We ran transition-state theory on rev-vdW-DF2//r²SCAN+rVV10 on the reaction O-[C3H9Si]* + AlMe2(OiPr) → O-AlMe(OiPr)* + [C3H9Si]Me (AlMe2(OiPr) = isopropoxodimethylaluminium) at a full inhibitor layer of (dimethylamino)trimethylsilane (bound by SiMe3(NMe2) + H* → SiC3H9* + C2H7N; 2.7 per nm²) on amorphous Al2O3 with 7.2 OH per nm² (1.11 nm² cell, gas at 10 Pa) (remark: not checked against measurements; one patch of a glass that a learned potential made; the slab has a lower form; with estimated vibrations) and found that its log10 of the rate constant from the adsorbed state in s⁻¹ at 250 °C is -1.4.
When gaseous GeF(NH2)⁺ (doublet, cation of: amidofluorogermanium) is calculated with ωB97X-D3(BJ), the Ge–F distance is 1.714 angstrom, the Ge–N distance is 2.159 angstrom and the F–Ge–N angle is 86 °.
When an In atom (bonded to 6 O; 2.57 Å from the defect) at an O vacancy holding one H (charge -1; as H on metal; the missing O was bonded to 2 In and 1 Ga; nearest metals Zn at 1.7 Å, In at 2.0 Å, In at 2.5 Å, Zn at 3.0 Å and Ga at 3.5 Å) in a-InGaZnO₄ model prepared by cooling at 270 K/ps is calculated with r²SCAN (remark: such values missed their lab check, which had only other elements; a learned potential made the glass; it may ionize in a larger cell; metals trap two of the electrons, and in HSE06 such forms are almost never as stable as charge +1; the sign means little, as η is near 1), the indium-115 quadrupolar coupling C_Q is -305 MHz and the electric field gradient asymmetry parameter is 0.99.
We ran harmonic transition-state theory on RPBE//rev-vdW-DF2 on *MoF₂ → *MoF + *F on Mo(110) predosed with carbon to 10.7 atoms nm⁻² (1.12 nm² cell) (remark: the surface itself rearranges; the layer rearranges into a lower form than its reference; the layer has a lower arrangement that the search missed; the layer rearranges into a higher form than its reference, and a lower one may exist; may include a further rebuilding of the surface; the saddle is mainly another motion than the bond's breaking) and found that its log10 of the backward rate constant in site⁻¹ s⁻¹ at 300 °C and unit coverages is 10.2.
We ran r²SCAN+rVV10 on tetragonal P42/nmc ZrO₂ with La and Ta substituting 6.25% and 6.25% of the cations, respectively (clamped to the polar phase's (001) plane at +2% biaxial strain, in its own lowest orientation, one quasi-random Zr28La2Ta2O64 cell) (remark: the tetragonal cell is distorted, and is tetragonal only on average) and found that its ECN of La is 7.6, its mean bond length of lanthanum atoms is 2.434 angstrom, its ECN of Zr is 6.0, its mean bond length of zirconium atoms is 2.136 angstrom, its ECN of Ta is 5.2 and its mean bond length of tantalum atoms is 1.961 angstrom.
We ran B2GP-PLYP-D3(BJ)//ωB97X-D3(BJ) on the gas-phase ion-pair formation e⁻ + Rh(Me-amd)(cod) → Rh(Me-amd)⁻ + cod⁺ + e⁻ (Me-amd: N,N'-dimethylacetamidinato, cod: 1,5-cyclooctadiene) (remark: not checked against measurements; a ground state's spin is unsure) and found that its thermochemical threshold E_th(0 K) is 12.43 eV.
We ran r²SCAN ΔSCF on r²SCAN+rVV10 geometries on a surface Zr atom (bonded to 6 O, and to O of the adsorbate; 1.3 Å below the adsorbate-free surface's top heavy atom) beside the adsorbed product of the step O-Zr(C5H5)(NMe2)2* + H2O → O-Zr(C5H5)(NMe2)(OH)* + HNMe2 (earlier: ZrCp(NMe2)3 binds at O-H and loses NMe2 as HNMe2) on OH-terminated m-ZrO₂(1̄11) (4.5 bridging OH nm⁻²) (coverage 0.75 per nm²) (remark: its lab check passed, but had no case like this; the product may have lower forms; less sure for a transition metal in a compound) and found that its XPS chemical shift of Zr 3d5/2 from the substrate component is 0.28 eV, its initial-state component of the Zr 3d5/2 binding energy shift with respect to the substrate line is 0.18 eV and its relaxation contribution to the Zr 3d5/2 chemical shift with respect to the substrate peak is 0.10 eV.
When the gas-phase dissociative ionization e⁻ + In(OMe)3 → In(OMe)2⁺ + OCH3 + 2 e⁻ is calculated with B2GP-PLYP-D3(BJ)//ωB97X-D3(BJ) (remark: not checked against measurements), the thermochemical threshold E_th(0 K) is 10.20 eV.